Calculated properties

According to DFT-LDA, a (001)-oriented film of Y6Ru5Ag (about 7 Å thick ({110} on the underlying cubic axes), with Os for the outermost Ru) has an electronic density of states near the Fermi level (within about 0.2 eV) of 1.253 states/eV per atom.